Crystal & Space group & System & Functional & Remark & Result \\
\hline
Ga$_4$Ir$_4$Sr$_3$ & I$\bar{4}$2m, #121 & point defect $\mathrm{Sn_{Ga}}$, substitution level 1/12 & GGA-PBEsol & - & density of states within about 0.4 eV of the Fermi energy 0.557 states/eV per atom \\
AlB2-type HfB$_2$ (10$\bar{1}$1) & - & 14.9 Å slab & GGA-PBEsol & - & surface formation energy 3.3 J/m² \\
B1 CdO & - & - & GGA-PBEsol & doubtful: the average over energy may be far from the value at the Fermi level itself, and can even change the other way & density of states within about 0.4 eV of the Fermi energy 0.274 states/eV per atom \\
Pt12GaSn3 & P4/mmm & neutral Ga-on-Sn antisite (site 2 of 2), 32-atom cell, from the pure elements & GGA-PBEsol & - & defect formation enthalpy ΔH$_f$ -0.2 eV \\
CuSrO$_2$ (100) & Cmcm, #63 & 3.6 Å slab & HISS & doubtful & workfunction 1.5 eV \\
Zn$_5$Ni$_2$La & - & thin film exposing the (010) face, ~7 Å thick, indexed on the ordered crystal's axes & optB88-vdW & - & density of states within about 0.2 eV of the Fermi energy 0.534 states/eV per atom \\
ordered PtS$_{0.2}$Se$_{1.6}$Te$_{0.2}$ & P3m1, #156 & neutral point defect $\mathrm{Se_{Pt}}$ (site 1 of 5), 45-atom simulation cell & HSE06+D3(BJ) & - & density of states within about 0.4 eV of the Fermi energy 0.158 states/eV per atom \\
SnGaTi$_4$ & P$\bar{6}$m2, #187 & point defect $\mathrm{Ge_{Ga}}$, substitution level 1/6 & HISS & - & density of states within about 0.4 eV of the Fermi energy 0.424 states/eV per atom \\
CsRhSe2 & P-3m1 & (11-20) surface, 11.6 Å film & r²SCAN+D3(BJ)-ATM & - & VBM depth below vacuum 3.1 eV \\
UB$_{12}$ (001) & Fm$\bar{3}$m, #225 & 3.7 Å slab & rVV10 & - & density of states within about 0.2 eV of the Fermi energy 0.669 states/eV per atom \\
SrCuGe & I41md & (110) surface, 7.6 Å film & GGA-PBEsol & - & calculated E$_g$ 0.0 eV \\
HfP$_2$O$_6$F$_2$ & P$\bar{3}$m1, #164 & - & HSE06+D3 & - & calculated E$_g$ 6.7 eV \\